{"compound": "CaZn₂", "space_group": "No. 194", "method": "r2SCAN", "density ρ [g cm⁻³]": 4.86, "E_hull (compound itself excluded from the hull) [meV atom⁻¹]": 21, "energy of cohesion [eV/atom]": 1.97, "density of states at the Fermi level [per eV per atom]": 0.43}
{"compound": "ThBi", "space_group": "No. 221", "method": "r²SCAN+rVV10", "density ρ [g cm⁻³]": 12.04, "E_hull (compound itself excluded from the hull) [meV atom⁻¹]": 77, "energy of cohesion [eV/atom]": 5.13, "density of states at the Fermi level [per eV per atom]": 0.55}